Formula; Space group; Case; Theory; Remark; Result
SnGe₃ (11-20); P3m1; 10.4 Å thick hydrogen-passivated film; DFT (PBEsol); -; "slab thickness between the outermost non-H nuclei 8.522 angstrom; shortest distance between non-H atoms 2.452 angstrom"
Al₃Zn₂ (001); Immm; 7.1 Å thick; optB88-vdW; doubtful: it includes the strain energy of another functional's geometry; surface energy σ 0.85 J/m2
Ag2ZnSnS4; Pmn21; -; DFT (LDA); doubtful; theoretical largest gap near E_F 0.292 eV
Co₂Mn₂N; Cmmm; H dopant on a N site (H_{N}), 1 of 5 replaced; DFT (PBEsol); -; "density of states N(E) averaged over approximately E_F ± 0.4 eV 0.849 states/eV per atom; spin polarization near the Fermi level 18.37 %; net magnetic moment of the simulation cell (spin only) 34.27 Bohr magnetons; largest atomic spin magnetic moment 2.156 Bohr magnetons"